Calculated properties

At the PBEsol level, HfAuAl in F-43m shows a G_VRH of 62.67 GPa, a Young's modulus E in the Hill approximation of 162.8 GPa, an elastic constant C11 of 199.5 GPa, an elastic constant C12 of 102.2 GPa and an elastic constant C44 of 74.23 GPa. At the PET-OMat-S (machine-learned potential) level, Tl4InP3S3 in Pmm2 shows a G_VRH of 13.40 GPa, a Young's modulus E in the Hill approximation of 34.56 GPa, a highest Γ-point phonon frequency of the simulation cell of 309.8 cm⁻¹, an enthalpy of mixing ΔH_mix from the Pmm2 end members In5P3S3 and Tl5P3S3 of 12.07 meV atom⁻¹, a Poisson's ratio νH in the Hill approximation of 0.290 and an isotropic aggregate VP of 2.804 km s⁻¹. According to PET-MAD-S 1.6 (machine-learned potential), RaMg2TeS2 in Immm has a G_VRH of 23.71 GPa, a Young's modulus E in the Hill approximation of 60.64 GPa, a Poisson's ratio νH in the Hill approximation of 0.279, an isotropic aggregate VP of 4.053 km s⁻¹, a transverse wave speed cT in a polycrystalline solid of 2.245 km s⁻¹ and a Debye temperature ΘD from the average sound velocity of 246.9 K. At the PET-OMAD-S (machine-learned potential) level, Sc6B2InSn in No. 225 shows a G_VRH of 59.50 GPa, a Young's modulus E in the Hill approximation of 142.5 GPa, a highest Γ-point phonon frequency of the simulation cell of 512.0 cm⁻¹, an enthalpy of mixing ΔH_mix from the Pm-3m end members Sc3BSn and Sc3BIn of -5.983 meV atom⁻¹, a Poisson's ratio νH in the Hill approximation of 0.198 and an isotropic aggregate VP of 5.968 km s⁻¹. At the rigid-ion Morse (force field) level, Ca2SiGeO6 in No. 225 shows a G_VRH of 114.9 GPa, a Young's modulus E in the Hill approximation of 294.5 GPa, an elastic constant C11 of 305.3 GPa, an elastic constant C12 of 183.9 GPa, an elastic constant C44 of 176.0 GPa and a Poisson's ratio νH in the Hill approximation of 0.281. According to PET-OMAD-S (machine-learned potential), CaRuAl2 in No. 123 has a G_VRH of 61.01 GPa, a Young's modulus E in the Hill approximation of 148.2 GPa, an elastic constant C11 of 170.9 GPa, an elastic constant C12 of 62.03 GPa, an elastic constant C13 of 51.91 GPa and an elastic constant C33 of 119.8 GPa. At the PBEsol level, CaBe2N2 in I4/mcm shows a G_VRH of 66.75 GPa, a Young's modulus E in the Hill approximation of 168.4 GPa, an elastic constant C11 of 289.2 GPa, an elastic constant C12 of 228.0 GPa and an elastic constant C13 of 25.89 GPa. According to MACE-MPA-0 (machine-learned potential), ZrNb2C2 in No. 166 has a G_VRH of 113.6 GPa, a Young's modulus E in the Hill approximation of 294.9 GPa, an elastic constant C11 of 439.6 GPa, an elastic constant C12 of 155.7 GPa, an elastic constant C13 of 150.4 GPa and an elastic constant C33 of 400.3 GPa. According to PET-OMAD-S (machine-learned potential), Sn7S5Se2 in No. 166 has a G_VRH of 24.28 GPa, a Young's modulus E in the Hill approximation of 63.91 GPa, an elastic constant C11 of 90.25 GPa, an elastic constant C12 of 33.45 GPa, an elastic constant C13 of 50.22 GPa and an elastic constant C33 of 72.77 GPa. According to PBEsol, Cd2Zn4S5Se in R3m has a G_VRH of 25.74 GPa, a Young's modulus E in the Hill approximation of 68.64 GPa, an elastic constant C11 of 103.1 GPa, an elastic constant C12 of 51.84 GPa and an elastic constant C13 of 45.51 GPa. According to PBEsol, AgGa2AsTe2 in No. 119 has a G_VRH of 20.91 GPa, a Young's modulus E in the Hill approximation of 55.58 GPa, an elastic constant C11 of 84.91 GPa, an elastic constant C12 of 30.63 GPa, an elastic constant C13 of 44.53 GPa and an elastic constant C33 of 79.44 GPa. At the PET-OMat-S (machine-learned potential) level, KAcSeTe in No. 160 shows a G_VRH of 15.17 GPa, a Young's modulus E in the Hill approximation of 37.93 GPa, an elastic constant C11 of 53.54 GPa, an elastic constant C12 of 16.43 GPa, an elastic constant C13 of 14.80 GPa and an elastic constant C33 of 34.31 GPa.